SCAN gives zinc-blende CdTe [F-43m] (+2% biaxial strain in the (001) plane) a strain energy E$_{s}$ of 3.514 meV/atom and a half-trace of the in-plane stress tensor (compression negative) of 0.749 GPa.
rigid-ion Morse (force field) predicts that rutile SnO$_{2}$ [No. 136] (under biaxial strain of +1.5% in the (001) plane) has a strain energy E$_{s}$ of 6.703 meV/atom and a half-trace of the in-plane stress tensor (compression negative) of 5.826 GPa.
r2SCAN meta-GGA gives SiGe [No. 164] (under biaxial strain of +1% in the (0001) plane) a strain energy E$_{s}$ of 2.674 meV/atom and a half-trace of the in-plane stress tensor (compression negative) of 2.095 GPa.
DFT (PBEsol) predicts that ScInN$_{2}$ [No. 156] (under biaxial strain of +3.6% in the (0001) plane) (remark: doubtful) has a strain energy E$_{s}$ of 14.18 meV/atom.
PET-OMAD-S (machine-learned potential) predicts that NaN3 [R-3m] (+1% uniaxial strain along [0001]) has a strain energy E$_{s}$ of 0.327 meV/atom and a uniaxial stress σ (positive in tension) of 0.704 GPa.
PET-OMAD-S (machine-learned potential) predicts that GaSb (under biaxial strain of -1.2% in the (001) plane) has a strain energy E$_{s}$ of 1.863 meV/atom and a half-trace of the in-plane stress tensor (compression negative) of -0.881 GPa.
PET-OMAD-S (machine-learned potential) predicts that GaAlN2 [P3m1] (+2% biaxial strain in the (0001) plane) has a strain energy E$_{s}$ of 11.42 meV/atom and a half-trace of the in-plane stress tensor (compression negative) of 8.105 GPa.
DFT (PBEsol) predicts that InGaP2 [P3m1] (+3.6% uniaxial strain along [0001], other dimensions held) has a strain energy E$_{s}$ of 13.32 meV/atom and a uniaxial stress σ (positive in tension) of 5.285 GPa.
PBE+D4 gives InN (under biaxial strain of -1.5% in the (0001) plane) a strain energy E$_{s}$ of 5.477 meV/atom and a half-trace of the in-plane stress tensor (compression negative) of -3.758 GPa.
Stillinger-Weber (force field) gives zinc-blende ZnSe [F-43m] (-1.6% uniaxial strain along [001]) a strain energy E$_{s}$ of 1.103 meV/atom and a uniaxial stress σ (positive in tension) of -0.963 GPa.
Stillinger-Weber (force field) predicts that zinc-blende ZnS [No. 216] (under biaxial strain of -3% in the (001) plane) has a strain energy E$_{s}$ of 13.07 meV/atom and a half-trace of the in-plane stress tensor (compression negative) of -4.120 GPa.
DFT (PBE) predicts that Zn$_{2}$SeTe [No. 115] (under biaxial strain of -2.4% in the (001) plane) has a strain energy E$_{s}$ of 6.824 meV/atom and a half-trace of the in-plane stress tensor (compression negative) of -1.757 GPa.
SevenNet-0+D3(BJ) (machine-learned potential) predicts that MgO (under biaxial strain of -1.2% in the (111) plane) has a strain energy E$_{s}$ of 2.877 meV/atom and a half-trace of the in-plane stress tensor (compression negative) of -4.289 GPa.
DFT-LDA predicts that Al$_{2}$NP [No. 160] (under biaxial strain of -1.6% in the (0001) plane) has a strain energy E$_{s}$ of 5.637 meV/atom and a half-trace of the in-plane stress tensor (compression negative) of -3.974 GPa.
PET-MAD-S 1.6 (machine-learned potential) gives ScAlN2 [R3m] (-1.6% uniaxial strain along [1-100]) a strain energy E$_{s}$ of 1.969 meV/atom and a uniaxial stress σ (positive in tension) of -3.167 GPa.
DFT (PBE) gives AlBP$_{2}$ [No. 156] ([1$\bar{1}$00] axis strained uniaxially by -1.5%) a strain energy E$_{s}$ of 2.089 meV/atom and a uniaxial stress σ (positive in tension) of -2.758 GPa.
DFT (PBEsol) predicts that GaAlP$_{2}$ [No. 156] ((0001) in-plane biaxial strain of +2%, no out-of-plane cell relaxation) has a strain energy E$_{s}$ of 10.22 meV/atom and a half-trace of the in-plane stress tensor (compression negative) of 3.896 GPa.
DFT (PBE) gives Mg$_{2}$Si [No. 225] ([110] axis strained uniaxially by -2.25%) a strain energy E$_{s}$ of 3.830 meV/atom and a uniaxial stress σ (positive in tension) of -2.501 GPa.
CHGNet 0.3.0 (machine-learned potential) predicts that rutile GeO$_{2}$ (under biaxial strain of -1.2% in the (001) plane) has a strain energy E$_{s}$ of 2.988 meV/atom and a half-trace of the in-plane stress tensor (compression negative) of -4.153 GPa.
PET-MAD-S 1.6 (machine-learned potential) gives zinc-blende GaAs [F-43m] (-1% biaxial strain in the (001) plane) a strain energy E$_{s}$ of 1.616 meV/atom and a half-trace of the in-plane stress tensor (compression negative) of -1.113 GPa.
DFT (PBEsol) predicts that ZnO (uniaxially strained by +2.25% along [0001], zero transverse strain) has a strain energy E$_{s}$ of 2.994 meV/atom and a uniaxial stress σ (positive in tension) of 4.907 GPa.
WC gives BeZnSe$_{2}$ [No. 160] (under biaxial strain of +1% in the (0001) plane) a strain energy E$_{s}$ of 1.532 meV/atom and a half-trace of the in-plane stress tensor (compression negative) of 1.427 GPa.
PET-OMAD-S (machine-learned potential) gives WC-type NbN [No. 187] ((11$\bar{2}$0) in-plane biaxial strain of +2%, no out-of-plane cell relaxation) a strain energy E$_{s}$ of 19.27 meV/atom and a half-trace of the in-plane stress tensor (compression negative) of 13.80 GPa.
r2SCAN+rVV10 gives graphite (C) [P63/mmc] (-4.5% uniaxial strain along [11-20]) a strain energy E$_{s}$ of 63.35 meV/atom and a uniaxial stress σ (positive in tension) of -53.77 GPa.